Calculated properties

C3NbTaTi (P3m1, No. 156), zirconium substituting for titanium (ZrTi), 1-in-4 replacement | MACE-MPA-0 (machine-learned potential) | substitution energy 0.22 eV
AgIn3 (P63/mmc, No. 194), nickel substituting for silver (NiAg), 1-in-6 replacement | PW91 (remark: doubtful: it includes the strain energy of another functional's geometry) | substitution energy 0.37 eV
Sc2In2GaN5 (Cm), O substituting for N (site 4 of 5), 1 in 15 | GGA-PBE (remark: doubtful: it includes the strain energy of another functional's geometry) | substitution energy -1.86 eV
FeLiP (P4/nmm, No. 129), copper substituting for iron (CuFe), 1-in-8 replacement | LDA (remark: doubtful: it includes the strain energy of another functional's geometry) | substitution energy 1.00 eV
ordered Ge1.5Si1.5N4 (P-6, No. 174), antimony substituting for silicon (SbSi), 1-in-6 replacement | MACE-MPA-0 (machine-learned potential) | substitution energy 5.31 eV
ordered Ta0.5Nb0.5C (P4/mmm, No. 123), hafnium substituting for niobium (HfNb), 1-in-8 replacement | r²SCAN (remark: doubtful) | substitution energy -0.98 eV
Zr2AlN (P63/mmc), C substituting for N, 1 in 8 | PET-OMAD-S (machine-learned potential) | substitution energy 1.81 eV
filled skutterudite Fe4LaP12, selenium substituting for phosphorus (SeP), 1-in-24 replacement | GGA-PBE | substitution energy 0.15 eV
CdO3Zn2 (Imm2, No. 44), indium substituting for zinc (InZn), 1-in-10 replacement | LDA (remark: doubtful: it includes the strain energy of another functional's geometry) | substitution energy 0.25 eV
Ba2BiO6Ta (R-3, No. 148), tin substituting for bismuth (SnBi), 1-in-4 replacement | GGA-PBE (remark: doubtful) | substitution energy -0.07 eV
O5Ta2 (Pbam, No. 55), hafnium substituting for tantalum (HfTa), 1-in-8 replacement | PET-OMat-S+D3(BJ) (machine-learned potential) | substitution energy 0.28 eV
sinoite (N2OSi2), boron substituting for silicon (BSi), 1-in-12 replacement | r²SCAN (remark: doubtful) | substitution energy 3.43 eV